We ran RPBE//rev-vdW-DF2 on the reaction ZrHBr3* + H* → ZrBr3* + H2* on Al-terminated D023-ZrAl3(110) (remark: only an estimate, as no saddle converged) and found that its activation barrier from the separately adsorbed reactants is 1.43 eV.

When the reaction NH* + O* → OH* + N* on Al-terminated NiAl(100) is calculated with rev-vdW-DF2 (remark: this method missed its lab check), the activation barrier from the separately adsorbed reactants is 1.16 eV.

When the reaction CHCHCHCHCH* + O* → CHCHCHCHC* + OH* on Pt(111) is calculated with optB88-vdW//rev-vdW-DF2 (remark: the same calculation in rev-vdW-DF2 missed its lab check), the activation barrier from the separately adsorbed reactants is 1.31 eV.

When NH3* + F* → NH2* + HF* on Ir(100) is calculated with rev-vdW-DF2 (remark: this method missed its lab check; a lower minimum lies just before the saddle), the activation barrier from the separately adsorbed reactants is 0.81 eV.

When the reaction MoO2(acac)2* + H* → MoO2(acac)* + Hacac* on Mo(110) precovered with 4.6 H per nm² (1.75 nm² cell, Hacac: acetylacetone (enol), acac: acetylacetonate) is calculated with rev-vdW-DF2 (remark: this method missed its lab check on clean surfaces' barriers; an adsorbed state may be short-lived; the barrier may be too high, as the path starts above the reactants' lowest state; the barrier may be too low, as DFT didn't follow the whole path; a lower path may have been missed; only an estimate, as no saddle converged), the activation barrier from the separately adsorbed reactants is 2.12 eV.

When the reaction Ni(Me-amd)2* + H* → Ni(Me-amd)* + HMe-amd* on Al-terminated Ni2Al3(10-11) (HMe-amd: N,N'-dimethylacetamidine, Me-amd: N,N'-dimethylacetamidinate) is calculated with r2SCAN+rVV10//rev-vdW-DF2 (remark: the same calculation in rev-vdW-DF2 missed its lab check; the saddle is only one stage's, and another may be higher; a lower path, on which other bonds change too, may exist; the barrier may be far too high, as the path may not begin at the reactant's lowest pose; DFT didn't follow the whole path), the activation barrier from the separately adsorbed reactants is 1.59 eV.

We ran optB88-vdW//rev-vdW-DF2 on MoCl4* + SiCl3* → MoCl3* + SiCl4* on the Mo/Si-terminated tetragonal MoSi2(110) surface (remark: the same calculation in rev-vdW-DF2 missed its lab check) and found that its activation barrier from the separately adsorbed reactants is 0.96 eV.

We ran rev-vdW-DF2 on the reaction Ni(EtCp)* + H* → Ni* + EtCpH* on Ni/Si-terminated NiSi(010) (axes b < a < c) (EtCpH: 1-ethylcyclopentadiene) (remark: this method missed its lab check; the surface itself rearranges; only an estimate, as no saddle converged) and found that its activation barrier from the separately adsorbed reactants is 2.10 eV.

We ran r2SCAN+rVV10//rev-vdW-DF2 on the reaction TiCpCl3* + SiCl3* → TiCpCl2* + SiCl4* on Si/Ti-terminated C54-TiSi2(131) (axes a < b < c) (remark: the same calculation in rev-vdW-DF2 missed its lab check; only an estimate, as no saddle converged; the top lies below the separated reactants or products) and found that its activation barrier from the separately adsorbed reactants is 0.72 eV.

We ran r2SCAN+rVV10//rev-vdW-DF2 on CHCHCH* + O* → CHCHC* + OH* on Rh(100) (remark: the same calculation in rev-vdW-DF2 missed its lab check) and found that its activation barrier from the separately adsorbed reactants is 0.87 eV.

When the reaction H2* + O* → OH* + H* on Si-terminated Mo5Si3(110) is calculated with RPBE//rev-vdW-DF2 (remark: DFT didn't follow the whole path), the activation barrier from the separately adsorbed reactants is 1.06 eV.

When Al(C2H5)3F* + RuF4* -> Al(C2H5)2F* + Ru(C2H5)F4* on Al/Ru-terminated RuAl (110) is calculated with RPBE//rev-vdW-DF2 (remark: a bond is so stretched that an adsorbate may be little more than its pieces; the barrier may be far too high, as the path may not begin at the reactant's lowest pose; the path's real top is probably higher; only an estimate, as no saddle converged; further bonds break past the saddle), the activation barrier from the separately adsorbed reactants is 2.01 eV.

We ran rev-vdW-DF2 on the reaction Ru(acac)2(CO)2* + O* → Ru(CH3C(O)CHC(CH2)O)(acac)(CO)2* + OH* on Ru(0001) precovered with 7.5 O per nm² (1.59 nm² cell, acac: acetylacetonate) (remark: this method missed its lab check on clean surfaces' barriers) and found that its activation barrier from the separately adsorbed reactants is 1.05 eV.

When Nb(CH3)3Cl2* + H* → Nb(CH3)2Cl2* + CH4* at the Si-terminated (10-12) facet of NbSi2 with 9.8 H per nm² already preadsorbed (1.53 nm² cell) is calculated with rev-vdW-DF2 (remark: this method missed its lab check on clean surfaces' barriers; the layer rearranges into a higher form than its reference, and a lower one may exist), the activation barrier from the separately adsorbed reactants is 0.50 eV and the energy of the transition state less that on the clean surface, both relative to the gas is 0.49 eV.